| Formula | Case | Theory | Remark | ⁷¹Ga quadrupole coupling constant (C_Q) [MHz] |
|---|---|---|---|---|
| amorphous InGaZnO4 of low density (5.24 g/cm³) | Ga atom (bonded to 4 O; 3.85 Å from the defect) at interstitial H (charge -1; as H on metal; nearest metals Zn at 1.7 Å, Zn at 1.8 Å, Zn at 2.9 Å, In at 3.0 Å and Ga at 3.6 Å) | HSE06 on r2SCAN geometries | such values missed their lab check; a learned potential made the glass; usually not the lowest form at this charge; includes a lasting rearrangement of the glass | -29.0 |